Computed values

MgAl2Se4 spinel was studied in PBE, where its hole effective mass (harmonic mean over directions) equals 0.642 m₀. Within GLLB-SC, cubic Li2S (+2.4% biaxial (111) strain at constant perpendicular cell length) is found to have a hole effective mass (harmonic mean over directions) of 0.866 m₀. tetragonal LiBSnO4 in I-4 was studied in PBEsol (remark: doubtful), where its hole effective mass (harmonic mean over directions) equals 2.634 m₀. rocksalt MgS in Fm-3m (-1% equibiaxial strain in (001)) was studied in PBE, where its hole effective mass (harmonic mean over directions) equals 0.500 m₀. Within LAK, Sc3AlN4 in I4/mmm (+1% biaxial strain in the (001) plane, other dimensions held) is found to have a hole effective mass (harmonic mean over directions) of 0.379 m₀. rocksalt ZnO in Fm-3m (under an applied pressure of 3 GPa) was studied in r²SCAN, where its hole effective mass (harmonic mean over directions) equals 0.777 m₀. In experiments on ZnO (wurtzite, P63mc) at ambient pressure, the hole mass is 0.59 m_e. beta-cristobalite SiO2 in I-42d was studied in LDA, where its hole effective mass (harmonic mean over directions) equals 3.172 m₀. Within PBEsol, tetragonal GeSiC2 in P-4m2 (uniaxially strained by +0.5% along [001]) is found to have a hole effective mass (harmonic mean over directions) of 0.407 m₀, an arithmetic mean of the Voigt and Reuss shear moduli of 166.9 GPa, a Young's modulus E in the Hill approximation of 392.7 GPa, a single-crystal elastic constant C11 of 460.4 GPa and a single-crystal elastic constant C12 of 24.88 GPa. wurtzite AlP in P6_3mc was studied in PBEsol, where its hole effective mass (harmonic mean over directions) equals 0.448 m₀, its arithmetic mean of the Voigt and Reuss shear moduli equals 44.07 GPa, its Young's modulus E in the Hill approximation equals 113.1 GPa, its single-crystal elastic constant C11 equals 152.1 GPa and its single-crystal elastic constant C12 equals 61.29 GPa. tetragonal InAl2P3 (indium aluminum phosphide) in I-4m2 was studied in LDA, where its hole effective mass (harmonic mean over directions) equals 0.281 m₀. Within PBEsol+D3, cubic Cs-Au compound CsAu in Pm-3m (uniaxially strained by -3.6% along [001]) is found to have a hole effective mass (harmonic mean over directions) of 0.108 m₀. layered LiCoO2 (-2% equibiaxial strain in (10-10)) was studied in PBEsol (remark: doubtful), where its hole effective mass (harmonic mean over directions) equals 3.714 m₀ and its avg. in-plane stress (+ = tension) equals -7.077 GPa. Within rSCAN, rocksalt CaSe in Fm-3m is found to have a hole effective mass (harmonic mean over directions) of 0.427 m₀. Within PBEsol, half-Heusler HfNiSi is found to have a hole effective mass (harmonic mean over directions) of 0.711 m₀, an arithmetic mean of the Voigt and Reuss shear moduli of 95.11 GPa, a Young's modulus E in the Hill approximation of 240.1 GPa, a single-crystal elastic constant C11 of 295.7 GPa and a single-crystal elastic constant C12 of 104.4 GPa. K2PtBr4 in P4/mmm was studied in LAK (remark: doubtful), where its hole effective mass (harmonic mean over directions) equals 2.352 m₀. Within PBEsol, ZnTe (zinc telluride) (under an applied pressure of 2 GPa) is found to have a hole effective mass (harmonic mean over directions) of 0.192 m₀, an arithmetic mean of the Voigt and Reuss shear moduli of 24.29 GPa, a Young's modulus E in the Hill approximation of 64.29 GPa, a single-crystal elastic constant C11 of 81.18 GPa and a single-crystal elastic constant C12 of 50.35 GPa. In the lab, ZnTe (F-43m) at ambient pressure shows a shear modulus of 23.5 GPa, a Young's modulus of 61.1 GPa and a C12 of 40.7 GPa (300 K). In the lab, ZnTe (cubic, F-43m) at ambient pressure shows a C11 of 71.3 GPa. In the lab, ZnTe (zinc blende, F-43m) at ambient pressure shows a hole mass of 0.6 m_e (single value).